formula, system, method, remark, result
silylation channel of the gas-phase MoBr4 + SiH2Cl2 reaction leading to Mo(SiHCl2)Br3 + HBr, -, PW6B95-D3(BJ)//ωB97X-D3(BJ), not checked against measurements, enthalpy of reaction at 298 K 84.5 kJ mol⁻¹
protolytic elimination of HI from SiH2IOCH3 + CH3OH to form SiH2(OCH3)2 in the gas phase, -, ωB97M-V//ωB97X-D3(BJ), -, enthalpy of reaction at 298 K -28.6 kJ mol⁻¹; ΔG_r at 1 bar and 100 °C -19.8 kJ mol⁻¹; ΔG_r at 1 bar and 200 °C -16.9 kJ mol⁻¹; ΔG_r at 1 bar and 300 °C -13.9 kJ mol⁻¹; ΔG_r at 1 bar and 400 °C -11.0 kJ mol⁻¹
gas-phase reaction Ru(dmbd)(CO)2 + Si(CH3)(OSiH3)3 → Ru(Si(OSiH3)3)(dmbd)(CH3)(CO)2, "second reactant: a molecular model of a methyl; surface modeled: a low-k organosilicate; dmbd: 2,3-dimethylbutadiene", r²SCAN-D4//ωB97X-D3(BJ), "not checked against measurements; the pair has a much lower bound form, so the molecule may stay on the site instead", enthalpy of reaction at 298 K -3.7 kJ mol⁻¹
abstraction Ga(C2H5)3(g) + F(g) → Ga(C2H4)(C2H5)2(g) + HF(g), -, r²SCAN-D4//ωB97X-D3(BJ), -, enthalpy of reaction at 298 K -201.3 kJ mol⁻¹
the gas-phase protolysis WBr5 + N2H4 → W(NH2NH)Br4 + HBr, -, ωB97M-V//ωB97X-D3(BJ), this method missed its lab check on transition metals' reaction enthalpies; strong spin-orbit coupling is left out, enthalpy of reaction at 298 K -56.6 kJ mol⁻¹; ΔG_r at 1 bar and 100 °C -49.7 kJ mol⁻¹; ΔG_r at 1 bar and 200 °C -48.1 kJ mol⁻¹; ΔG_r at 1 bar and 300 °C -46.8 kJ mol⁻¹; ΔG_r at 1 bar and 400 °C -45.6 kJ mol⁻¹
homogeneous gas reaction in which ReCl5 and SiH2Cl2 swap ligands to yield ReHCl4 and SiHCl3, -, PW6B95-D3(BJ)//ωB97X-D3(BJ), not checked against measurements; strong spin-orbit coupling is left out, enthalpy of reaction at 298 K -28.4 kJ mol⁻¹
protolytic elimination of HCl from NbH3Cl2 + H2 to form NbH4Cl in the gas phase, -, r²SCAN-D4//ωB97X-D3(BJ), the same calculation in ωB97M-V missed its lab check on transition metals' reaction enthalpies, enthalpy of reaction at 298 K 210.1 kJ mol⁻¹
protolytic elimination of CH3OH from Hf(CH3O)2(NH2)2 + NH3 to form Hf(CH3O)(NH2)3 in the gas phase, -, CCSD(T)//ωB97X-D3(BJ), the same calculation in ωB97M-V missed its lab check on transition metals' reaction enthalpies, enthalpy of reaction at 298 K 74.8 kJ mol⁻¹
the gas-phase protolysis RhCp(CO)2 + PH3 → Rh(PH2)(CO)2 + CpH, -, r²SCAN-D4//ωB97X-D3(BJ), the same calculation in ωB97M-V missed its lab check on transition metals' reaction enthalpies, enthalpy of reaction at 298 K 135.7 kJ mol⁻¹
homogeneous gas reaction in which NbI5 and SiCl4 swap ligands to yield NbClI4 and SiCl3I, -, r²SCAN-D4//ωB97X-D3(BJ), not checked against measurements, enthalpy of reaction at 298 K 8.0 kJ mol⁻¹
homogeneous gas reaction in which MoOF4 and TiCl4 swap ligands to yield MoOClF3 and TiCl3F, -, ωB97M-V//ωB97X-D3(BJ), not checked against measurements, enthalpy of reaction at 298 K -5.5 kJ mol⁻¹; ΔG_r at 1 bar and 100 °C -14.3 kJ mol⁻¹; ΔG_r at 1 bar and 200 °C -16.8 kJ mol⁻¹; ΔG_r at 1 bar and 300 °C -19.3 kJ mol⁻¹; ΔG_r at 1 bar and 400 °C -21.8 kJ mol⁻¹
the gas-phase ligand exchange Pt(CH3)2(cod) + SiCl4 → Pt(CH3)(cod)Cl + SiCl3CH3, "cod: 1,5-cyclooctadiene", PBE0-D3(BJ)//ωB97X-D3(BJ), not checked against measurements, enthalpy of reaction at 298 K -55.2 kJ mol⁻¹